Computed values

Q: What does r²SCAN on r²SCAN+rVV10 geometries give for a surface N atom (bonded to 3 H and Si; donating an H bond to Br, donating an H bond to N; level with the adsorbate-free surface's top heavy atom) beside reacted HBr (split into Br (with no bond to the surface) and H (on N)) on β-Si3N4(0001) (6.0 NH2/nm², 6.0 NH/nm²) (adsorption density 0.67 nm⁻²) (remark: other products may be lower)?
A: The ground-state Bader charge of N is -1.54 e and the q_Bader(N) with the core hole (hole charge included) is -1.43 e.